First-principles data

When Mn in place of Ti paired with a vacancy of O at the 180° domain wall on (100) in tetragonal PbTiO3 (with a and b clamped to SrTiO3, charge 0, defect at (0.5, 0.5, 0.5) and (0.5, 0.5, 0) of the non-polar parent's cell, one defect per 65 Å² of wall) is calculated with r2SCAN on r2SCAN+rVV10 geometries (remark: not checked against measurements; the defect partly reverses its neighbours), the absolute energy difference between the two domains is 0.278 eV.
We ran HSE06 on r2SCAN+rVV10 geometries on lanthanum replacing hafnium paired with a vacancy of oxygen at the 180-degree domain wall on (110) in polar orthorhombic (Pca21) HfO$_{2}$ (with the tetragonal pattern reversed and the polar layers in register, charge +1, defect at (0, 0, 0) and (0.25, -0.25, 0.25) of the non-polar parent's cell, 3-fold O site, one defect per 73 Å² of wall) (remark: not checked against measurements; uncorrected for its images' field, which can attract the wall) and found that its absolute energy difference between the two domains is 0.001 eV.
When substitutional N on the O site at the 90° head-to-tail (011) domain wall of orthorhombic Pca2_1 Hf$_{0.5}$Zr$_{0.5}$O$_{2}$ (a twin that exchanges b and c, by the operation (a,c,b), cations ordered in planes that alternate along a, charge -1, defect at (0.25, 0.75, 0.75) of the non-polar parent's cell, 3-fold O site, one defect per 75 Å² of wall) is calculated with PBEsol on r2SCAN+rVV10 geometries (remark: not checked against measurements; the periodic cell distorts the wall's potential step; uncorrected for its images' field, which can attract the wall), the absolute energy difference between the two domains is 0.001 eV.
When Gd in place of Hf paired with a vacancy of O at the 180° domain wall on (010) in polar orthorhombic (Pca21) Hf0.5Zr0.5O2 (with the tetragonal pattern kept and the polar layers in register, cations ordered in planes that alternate along c, charge +1, defect at (0, 0, 0) and (0.25, -0.25, 0.25) of the non-polar parent's cell, 3-fold O site, one defect per 53 Å² of wall) is calculated with LDA on r2SCAN+rVV10 geometries (remark: not checked against measurements; uncorrected for its images' field, which can attract the wall), the absolute energy difference between the two domains is 0.116 eV.